First-principles data

| Formula | Case | Method | Remark | Result |
|---|---|---|---|---|
| Bi at the Σ7 (321)[-111] symmetric tilt grain boundary in bcc Mo | one solute atom per 0.93 nm² | RPBE | only its sign in r2SCAN was checked against measurements | Rice-Wang change in the work of separation per solute atom (negative if embrittling) (solute left where the cleavage finds it) -1.85 eV |
| Cl substituting for Al at the coincidence interface of RuAl(110) with O-terminated α-quartz SiO2(0001) | one solute atom per 1.26 nm², matched at 10:6 surface cells, rotated by 0°, SiO2 strained by 1.1% and -1% | DFT-PBEsol | the same calculation in r2SCAN missed its lab check; an idealized interface, with no sites tried inside the SiO2; the partner has distorted; the interface was relaxed in a higher electronic state; a lower, rearranged form isn't counted; the conductor would break within itself first; the fracture surfaces are metastable; the bare oxygen-rich face may have a lower form | Rice-Wang change in the work of separation per solute atom (negative if embrittling) (solute on the RuAl fracture surface) -1.45 eV |
| substitutional P (for Al) at the NiAl(110)‖BLG coincidence interface | one solute atom per 1.04 nm², matched at 9:20 surface cells, rotated by 30°, graphene strained by 0.8% and -1.2% | rev-vdW-DF2 | the same calculation in r2SCAN missed its lab check; an idealized interface, with no sites tried inside the graphene | Rice-Wang change in the work of separation per solute atom (negative if embrittling) (solute on the NiAl fracture surface) 0.02 eV |
| Pnma NiSi(010) ∥ TaN(0001) (WC-type, Ta-terminated) coincidence interface with Sb on an Si site | one solute atom per 1.42 nm², matched at 5:19 surface cells, rotated by 7.4°, TaN strained by 3.5% and -3% | DFT-PBEsol | the same calculation in r2SCAN missed its lab check; an idealized interface, with no sites tried inside the TaN; the conductor would break within itself first | Rice-Wang change in the work of separation per solute atom (negative if embrittling) (solute on the NiSi fracture surface) -1.62 eV |
| Pt segregant at the Ta-terminated Cu(111)/WC-type TaN(0001) coincidence interface | one solute atom per 0.66 nm², matched at 4:3 surface cells, rotated by 30°, TaN strained by -0.6% and -0.6% | RPBE | the same calculation in r2SCAN missed its lab check; an idealized interface, with no sites tried inside the TaN; the conductor would break within itself first | Rice-Wang change in the work of separation per solute atom (negative if embrittling) (solute on the Cu fracture surface) 0.34 eV |
| substitutional W at the Al site of the Σ5 (210)[001] symmetric tilt grain boundary in CsCl-type RuAl | one solute atom per 1.19 nm² | RPBE | not checked against measurements | Rice-Wang change in the work of separation per solute atom (negative if embrittling) (solute at its most stable site on either fracture surface) 0.05 eV |
| Ag at the coincidence interface of Ru(0001) with Ti(0001) | one solute atom per 1.01 nm², matched at 16:13 surface cells, rotated by 13.9°, Ti strained by 2.2% and 2.2% | DFT (r2SCAN) | this method missed its lab check; an idealized interface, with no sites tried inside the Ti; a lower structure may exist; the conductor would break within itself first | Rice-Wang change in the work of separation per solute atom (negative if embrittling) (solute on the Ru fracture surface) -1.14 eV; change in the work of separation per area (solute on the Ru fracture surface) -0.18 J/m² |
| Ag at the coincidence interface of Ir(111) with Si-terminated 3C-SiC(111) | one solute atom per 0.77 nm², matched at 4:3 surface cells, rotated by 30°, SiC strained by 1.9% and 1.9% | RPBE | the same calculation in r2SCAN missed its lab check; an idealized interface, with no sites tried inside the SiC; the conductor would break within itself first; includes a transfer of charge that parted faces wouldn't have | Rice-Wang change in the work of separation per solute atom (negative if embrittling) (solute on the SiC fracture surface) -1.02 eV |
| substitutional Ta at the Al site of the Σ5 (310)[001] symmetric tilt grain boundary in CsCl-type IrAl | one solute atom per 0.85 nm² | DFT-PBEsol | not checked against measurements | Rice-Wang change in the work of separation per solute atom (negative if embrittling) (solute at its most stable site on either fracture surface) -0.02 eV |
| Mg substituting for Cu at the coincidence interface of Al-terminated θ-CuAl2(001) with TiN(001) | one solute atom per 0.72 nm², matched at 1:4 surface cells, rotated by 0°, TiN strained by 0.3% and 0.3% | DFT-PBEsol | the same calculation in r2SCAN missed its lab check; an idealized interface, with no sites tried inside the TiN | Rice-Wang change in the work of separation per solute atom (negative if embrittling) (solute on the CuAl2 fracture surface) -0.38 eV |
| Mn substituting for Al at the coincidence interface of Al-terminated θ-CuAl2(001) with O-terminated α-quartz SiO2(0001) | one solute atom per 1.08 nm², matched at 3:5 surface cells, rotated by 15°, SiO2 strained by 3.5% and -0.4% | DFT-PBEsol | the same calculation in r2SCAN missed its lab check; an idealized interface, with no sites tried inside the SiO2; the partner has distorted; the conductor would break within itself first; the fracture surfaces are metastable; the bare oxygen-rich face may have a lower form | Rice-Wang change in the work of separation per solute atom (negative if embrittling) (solute on the CuAl2 fracture surface) -0.05 eV |
| Al_Ni at the Si-terminated NiSi2(111)/Ta-terminated WC-type TaN(0001) coincidence interface | one solute atom per 0.88 nm², matched at 7:12 surface cells, rotated by 10.9°, TaN strained by -1% and -1% | DFT (r2SCAN) | this method missed its lab check; an idealized interface, with no sites tried inside the TaN; the host has moments that may be an artifact; the conductor would break within itself first | Rice-Wang change in the work of separation per solute atom (negative if embrittling) (solute on the TaN fracture surface) 0.33 eV; change in the work of separation per area (solute on the TaN fracture surface) 0.06 J/m² |
| F segregated at the Σ3 (111)[1-10] symmetric tilt grain boundary in fcc Al | one solute atom per 0.83 nm² | DFT (r2SCAN) | only its sign was checked against measurements | Rice-Wang change in the work of separation per solute atom (negative if embrittling) (solute at its most stable site on either fracture surface) -1.59 eV; change in the work of separation per area (solute at its most stable site on either fracture surface) -0.31 J/m² |
| Mg at the Rh(111)/α-quartz SiO2(0001) coincidence interface with O-terminated SiO2 | one solute atom per 0.81 nm², matched at 13:4 surface cells, rotated by 13.9°, SiO2 strained by -1.5% and -1.5% | DFT (r2SCAN) | this method missed its lab check; an idealized interface, with no sites tried inside the SiO2; a lower, rearranged form isn't counted; the host has moments that may be an artifact; the fracture surfaces are metastable; the bare oxygen-rich face may have a lower form | Rice-Wang change in the work of separation per solute atom (negative if embrittling) (solute on the Rh fracture surface) 2.12 eV; change in the work of separation per area (solute on the Rh fracture surface) 0.42 J/m² |
| C interstitial at the coincidence-site interface between Si-terminated CoSi2(111) and Ta-terminated WC-type TaN(0001) | one solute atom per 0.86 nm², matched at 7:12 surface cells, rotated by 10.9°, TaN strained by -2.2% and -2.2% | RPBE | the same calculation in r2SCAN missed its lab check; an idealized interface, with no sites tried inside the TaN; it's nearly two separate defects in one place; the conductor would break within itself first | Rice-Wang change in the work of separation per solute atom (negative if embrittling) (solute on the CoSi2 fracture surface) 0.77 eV |
| C at the Mo(110)/α-quartz SiO2(0001) coincidence interface with O-terminated SiO2 | one solute atom per 1.19 nm², matched at 17:6 surface cells, rotated by 4.7°, SiO2 strained by -0.9% and -4.3% | DFT (r2SCAN) | this method missed its lab check; an idealized interface, with no sites tried inside the SiO2; the partner has distorted; the conductor would break within itself first; the fracture surfaces are metastable; the bare oxygen-rich face may have a lower form | Rice-Wang change in the work of separation per solute atom (negative if embrittling) (solute on the Mo fracture surface) -0.36 eV |
| Zr segregant at the N-terminated Ru(0001)/TiN(111) coincidence interface | one solute atom per 1.01 nm², matched at 16:13 surface cells, rotated by 13.9°, TiN strained by 0.3% and 0.3% | DFT (r2SCAN) | this method missed its lab check; an idealized interface, with no sites tried inside the TiN | Rice-Wang change in the work of separation per solute atom (negative if embrittling) (solute on the TiN fracture surface) -0.92 eV; change in the work of separation per area (solute on the TiN fracture surface) -0.15 J/m² |
| Cu at the coincidence-site interface formed by joining Rh(111) to Ti(0001) | one solute atom per 1.00 nm², matched at 16:13 surface cells, rotated by 13.9°, Ti strained by 1.6% and 1.6% | DFT (r2SCAN) | this method missed its lab check; an idealized interface, with no sites tried inside the Ti; a lower structure may exist; the conductor would break within itself first | Rice-Wang change in the work of separation per solute atom (negative if embrittling) (solute on the Rh fracture surface) -0.16 eV; change in the work of separation per area (solute on the Rh fracture surface) -0.03 J/m² |
| B_Si substitutional defect at the coincidence-site interface of tetragonal-phase MoSi2(110) and N-terminated WC-structured TaN(0001) | one solute atom per 0.71 nm², matched at 4:9 surface cells, rotated by 0.1°, TaN strained by 2.8% and 2.5% | RPBE | the same calculation in r2SCAN missed its lab check; an idealized interface, with no sites tried inside the TaN; the fracture surfaces are metastable | Rice-Wang change in the work of separation per solute atom (negative if embrittling) (solute on the TaN fracture surface) -0.13 eV |
| Cu segregant at the coincidence interface between Ir(111) and β-Si3N4(0001) | one solute atom per 1.60 nm², matched at 25:3 surface cells, rotated by 30°, Si3N4 strained by 3.2% and 3.2% | DFT-PBEsol | the same calculation in r2SCAN missed its lab check; an idealized interface, with no sites tried inside the Si3N4; the fracture surfaces are metastable; includes a transfer of charge that parted faces wouldn't have | Rice-Wang change in the work of separation per solute atom (negative if embrittling) (solute on the Si3N4 fracture surface) 0.95 eV |
| Ta at the CSL interface of Ru(0001) with two graphene layers | one solute atom per 0.82 nm², matched at 13:16 surface cells, rotated by 13.9°, graphene strained by -1% and -1% | rev-vdW-DF2 | the same calculation in r2SCAN missed its lab check; an idealized interface, with no sites tried inside the graphene | Rice-Wang change in the work of separation per solute atom (negative if embrittling) (solute on the graphene fracture surface) 7.85 eV |
| Cl in the W Σ17 (530)[001] symmetric tilt GB (bcc) | one solute atom per 0.88 nm² | RPBE | only its sign in r2SCAN was checked against measurements | Rice-Wang change in the work of separation per solute atom (negative if embrittling) (solute left where the cleavage finds it) -4.35 eV |
| tin at the coincidence-lattice interface between Ru(0001) and the O-terminated (0001) face of α-quartz SiO2 | one solute atom per 0.82 nm², matched at 13:4 surface cells, rotated by 13.9°, SiO2 strained by -0.9% and -0.9% | DFT (r2SCAN) | this method missed its lab check; an idealized interface, with no sites tried inside the SiO2; the fracture surfaces are metastable; the bare oxygen-rich face may have a lower form | Rice-Wang change in the work of separation per solute atom (negative if embrittling) (solute on the Ru fracture surface) -1.09 eV; change in the work of separation per area (solute on the Ru fracture surface) -0.21 J/m² |
| Cr at the coincidence interface of Cu(111) with N-terminated TiN(111) | one solute atom per 0.66 nm², matched at 4:3 surface cells, rotated by 30°, TiN strained by -2.4% and -2.4% | DFT (r2SCAN) | this method missed its lab check; an idealized interface, with no sites tried inside the TiN; the two sides sheared, so it depends on the coverage | Rice-Wang change in the work of separation per solute atom (negative if embrittling) (solute on the Cu fracture surface) 1.04 eV; change in the work of separation per area (solute on the Cu fracture surface) 0.25 J/m² |